{"formula": "Hf2Mn2Fe2Si5", "sg": "Ibam", "xc": "r2SCAN", "calculated VBM–CBM gap [eV]": 0.0}
{"formula": "H7La4", "sg": "#215", "xc": "r2SCAN", "calculated VBM–CBM gap [eV]": 0.0}